When Y6Si2Se3S (C2/m) is calculated with r2SCAN meta-GGA, the mean interband ε2 from 800 to 2500 nm is 4.4.
We ran r2SCAN meta-GGA on Ru3B (Cmcm) and found that its mean interband ε2 from 800 to 2500 nm is 77.
When ZrHf4Sc3 (Pmm2) is calculated with r2SCAN meta-GGA, the mean interband ε2 from 800 to 2500 nm is 30.
We ran r2SCAN meta-GGA on Pt12Al3Sb (P4/mmm) and found that its mean interband ε2 from 800 to 2500 nm is 27.
We ran r2SCAN meta-GGA on PdRhP (P4/nmm) and found that its mean interband ε2 from 800 to 2500 nm is 27.
We ran r2SCAN meta-GGA on CuPdSe2 (P-1) and found that its mean interband ε2 from 800 to 2500 nm is 17.
We ran r2SCAN meta-GGA on PdCo2Nb2 (P4/mbm) and found that its mean interband ε2 from 800 to 2500 nm is 44.
When CdPd (P4/mmm) is calculated with r2SCAN meta-GGA, the mean interband ε2 from 800 to 2500 nm is 14.
We ran r2SCAN meta-GGA on ZnIr2Rh (C2/m) and found that its mean interband ε2 from 800 to 2500 nm is 76.
When Ta2NiRu (I4/mmm) is calculated with r2SCAN meta-GGA, the mean interband ε2 from 800 to 2500 nm is 46.
When ZnRu4Ti3 (P4/mmm) is calculated with r2SCAN meta-GGA, the mean interband ε2 from 800 to 2500 nm is 15.
We ran r2SCAN meta-GGA on Al3CuSc3Si2 (P-62m) and found that its mean interband ε2 from 800 to 2500 nm is 27.
We ran r2SCAN meta-GGA on Rh2SrB2 (I4/mmm) and found that its mean interband ε2 from 800 to 2500 nm is 19.
We ran r2SCAN meta-GGA on NaCl-type gallium monotelluride and found that its mean interband ε2 from 800 to 2500 nm is 0.37.
When Ir3Rh3Ti2 (Pm) is calculated with r2SCAN meta-GGA, the mean interband ε2 from 800 to 2500 nm is 40.
We ran r2SCAN meta-GGA on BaMg2Si (P4/nmm) and found that its mean interband ε2 from 800 to 2500 nm is 14.
When LaNi4Ga8 (I4/mmm) is calculated with r2SCAN meta-GGA, the mean interband ε2 from 800 to 2500 nm is 37.
We ran r2SCAN meta-GGA on Al2RhFe (P4/mmm) and found that its mean interband ε2 from 800 to 2500 nm is 42.
When In2Zr4CP (P-3m1) is calculated with r2SCAN meta-GGA, the mean interband ε2 from 800 to 2500 nm is 30.
When TiV4Ga (Cmmm) is calculated with r2SCAN meta-GGA, the mean interband ε2 from 800 to 2500 nm is 47.
When AlCuPd4 (Cmmm) is calculated with r2SCAN meta-GGA, the mean interband ε2 from 800 to 2500 nm is 29.
When InAuHf4C2 (P-6m2) is calculated with r2SCAN meta-GGA, the mean interband ε2 from 800 to 2500 nm is 28.
We ran r2SCAN meta-GGA on Cu5BaSi2 (Immm) and found that its mean interband ε2 from 800 to 2500 nm is 19.
When BaRu2Sn2B (P4/mmm) is calculated with r2SCAN meta-GGA, the mean interband ε2 from 800 to 2500 nm is 18.